[the study of a defect (r²SCAN, against HSE06's band edges)] pyrochlore yttrium dititanate, Cl in an interstitial position: mid-gap defect formation energy in the most favourable chemical-potential limit = 4.18 eV, Cl_i formation energy (E_F at midgap, elemental Cl reference) = 2.98 eV
[r²SCAN+rVV10] CsRbAl2Te4 [C2/c]: net magnetic moment μ = 0.00 Bohr magnetons per atom
[r2SCAN] Mn4ScN5 [Immm, no. 71]: enthalpy of formation = -0.88 eV atom⁻¹
[r²SCAN+rVV10] chalcopyrite AgAlSe2 [I-42d]: ρ = 5.01 g/cc, atomisation energy per atom = 3.79 eV atom⁻¹ [expt.: density 5.07 g/cm³ (chalcopyrite, X-ray)]
[r2SCAN] NiRhBi4 [P2/m, no. 10]: enthalpy of formation = -0.09 eV atom⁻¹
[r2SCAN] Ir5Si4 [R-3m, no. 166]: computed VBM–CBM gap = 0.00 eV
[r2SCAN] Ti6TaZn3Ga18 [R-3, no. 148], (0001) surface plane: r2SCAN-calculated energy of nondissociative adsorption of H2 = -0.53 eV
[r²SCAN+U] Co2Ti3O8 [R-3m, no. 166]: net magnetic moment μ = 0.00 Bohr magnetons per atom
[r2SCAN] ScCo2RuB2 [Cmmm, no. 65]: ρ = 7.21 g/cc, E_hull (compound itself excluded from the hull) = 58 meV atom⁻¹, atomisation energy per atom = 5.83 eV atom⁻¹, electronic DOS g(E_F) = 0.47 per eV per atom
[r²SCAN+rVV10] (CH4)8(CS2) [C2]: enthalpy of formation = -0.22 eV atom⁻¹
[r2SCAN] Li2Cu2HgZnSn2S8 [P-4, no. 81], (110) surface plane (remark: may be polar): E_surf = 0.58 J/m²
[G0W0@r²SCAN] PmCd2F7 [P-1, no. 2], start: r²SCAN (remark: 4f levels left out): lowest direct r2SCAN+G0W0 bandgap = 6.96 eV, difference between the direct and fundamental band gaps (G0W0 from r2SCAN) = 0.11 eV
[r²SCAN+rVV10] Cs5Ba4Ca10Sn5As4 [P4mm, no. 99] (remark: the magnetic order is undecided): largest atomic magnetic moment = 0.12 Bohr magnetons, J_s = 0.01 T, abs(P(E_F)) = 30 %
[r²SCAN+rVV10] HgGeTe [P3m1, no. 156]: enthalpy of formation = 0.02 eV atom⁻¹
[r²SCAN+rVV10] CsTi2W5Bi [P4/nmm, no. 129]: percentage of total facet area from the dominant form in the equilibrium morphology = 91 %, flatness of the Wulff construction = 20.20, degree of elongation of the equilibrium particle shape = 1, equilibrium morphology sphericity = 0.30
[the single-layer tool (HSE06, on r²SCAN+rVV10's structure)] Pb2InTe2Br [Cmcm]: HSE06 band gap of the free-standing monolayer = 1.21 eV
[r²SCAN+U+rVV10] beta-stannous tungstate: shear modulus = 23 GPa, Young modulus = 53 GPa
[r2SCAN] Ag4MgAl3O8 [R-3m, no. 166]: ρ = 6.16 g/cc, E_hull (compound itself excluded from the hull) = 23 meV atom⁻¹, atomisation energy per atom = 4.92 eV atom⁻¹, electronic DOS g(E_F) = 0.27 per eV per atom
[r2SCAN] Hf9GaGe4 [I4/mcm, no. 140], (103) surface plane: E_surf = 2.04 J/m²
[HSE06] dibasic strontium phosphate [P2_12_12_1, no. 19]: net magnetic moment μ = 0.00 Bohr magnetons per atom
[r²SCAN+rVV10] ordered Hf0.5Zr0.5Se2 [Pmc2_1, no. 26]: interlayer slip barrier per unit area = 1.15 meV/Å^2, barrier height for layer gliding (at the higher-barrier gap where there are two) = 1.15 meV/Å^2
[r²SCAN+rVV10] Te2O5 [P21]: net magnetic moment μ = 0.00 Bohr magnetons per atom
[LDA] In2Ti3N4 [P-3m1, no. 164], neutral In vacancy, In-rich chemical potentials: formation enthalpy = 0.85 eV
[HSE06] Gd8Ti4O19 [P-1, no. 2]: computed VBM–CBM gap = 2.02 eV
[r2SCAN] YPd5Hg2 [I4/mmm]: shear modulus = 40 GPa, Young modulus = 110 GPa
[r2SCAN] FeNiP [Pnma, no. 62]: computed VBM–CBM gap = 0.00 eV
[r2SCAN] ScFeGa5 [P4/mmm, no. 123]: ρ = 6.58 g/cc, E_hull (compound itself excluded from the hull) = -12 meV atom⁻¹, atomisation energy per atom = 3.63 eV atom⁻¹, electronic DOS g(E_F) = 0.26 per eV per atom
[r2SCAN] Co3InN [Pm-3m], (100) surface: E_surf = 1.35 J/m²
[r²SCAN+rVV10] Co4Zn3Ga7 [P6_3/mmc, no. 194] (remark: the magnetic order is undecided): net magnetic moment μ = 0.00 Bohr magnetons per atom
[r²SCAN+rVV10] RbLi4Ti16Ga14Al4 [P4/mmm]: ρ = 4.92 g/cc, E_hull (compound itself excluded from the hull) = 25 meV atom⁻¹, atomisation energy per atom = 4.13 eV atom⁻¹, electronic DOS g(E_F) = 0.58 per eV per atom
[r²SCAN+rVV10] Ba2RuN4 [Pnma, no. 62]: bulk modulus = 72 GPa
[r2SCAN] Mg2HfTiN4 [I-4m2]: net magnetic moment μ = 0.00 Bohr magnetons per atom